DFT results

We ran r²SCAN+rVV10 on a (100)-oriented Mn₃Co₄Ga surface in I4/mmm, No. 139 (thickness t = 7.9 Å) (remark: doubtful: it includes the strain energy of another functional's geometry) and found that its surface energy γ is 2.53 J/m2.

When a (10-10)-oriented Co₂NiGa₃ surface in P-3m1, No. 164 (thickness t = 3.5 Å) is calculated with r2SCAN meta-GGA (remark: doubtful), the surface energy γ is 1.67 J/m2.

When a (0001)-oriented Sc₂Pd₂Sn surface in R-3m, No. 166 (thickness t = 14.7 Å) is calculated with MACE-MPA-0 (machine-learned potential), the surface energy γ is 1.08 J/m2.

When a (100)-oriented Pt₈Ag surface in I4/mmm, No. 139 (thickness t = 5.0 Å) is calculated with DFT (PBEsol), the surface energy γ is 2.41 J/m2.

We ran SG4 on a (11-20)-oriented ZnGaAsS surface in R3m, No. 160 (thickness t = 17.6 Å) (remark: doubtful: it includes the strain energy of another functional's geometry) and found that its surface energy γ is 0.52 J/m2.

We ran PET-OMAD-S (machine-learned potential) on the (001) surface of Au3Ag2In in P2/m (19.2 Å film) (remark: doubtful) and found that its surface energy γ is 0.90 J/m2.

We ran HSE06 hybrid DFT on the (11-20) surface of Hf2CBi in P63/mmc (8.5 Å film) (remark: doubtful: it includes the strain energy of another functional's geometry) and found that its surface energy γ is 1.65 J/m2.

We ran HSE06 hybrid DFT on the (010) surface of Ge3SiC4 in Cm (6.5 Å film) (remark: doubtful: it includes the strain energy of another functional's geometry) and found that its surface energy γ is 1.03 J/m2.

When the (11-20) surface of Sr3InO in P63/mmc (10.9 Å film) is calculated with DFT (PBEsol), the surface energy γ is 0.74 J/m2.

We ran OFR2 on a (11-20)-oriented NiAs-type aluminum phosphide surface in P6₃/mmc, No. 194 (thickness t = 7.2 Å) and found that its surface energy γ is 0.71 J/m2.

When a (11-20)-oriented CsKZn₂As₂ surface in P-3m1, No. 164 (thickness t = 10.5 Å) is calculated with r²SCAN+D4+SOC (remark: doubtful: it includes the strain energy of another functional's geometry), the surface energy γ is 0.47 J/m2.

When the (110) surface of Sr2ZnPAs in Cmc21 (16.3 Å film) is calculated with PET-OMAD-S+D3(BJ) (machine-learned potential), the surface energy γ is 1.26 J/m2.